* CdMnTe2 (R3m): GGA-PBE (remark: not the ground state) formation energy from the elements -0.25 eV per atom
* BaCaTi2O6 (P4/mmm), +3.6% shear, axes [110] and [001]: HSE calculated energy gap 3.26 eV
* HgCdSTe (P3m1), +0.75% uniaxial strain along [11-20]: PET-OMAD-S (machine-learned potential) cell volume per atom 29.6 Å³/atom
* Li2InSn (Fm-3m), at 4 gigapascals: r²SCAN cell volume per atom 17.9 Å³/atom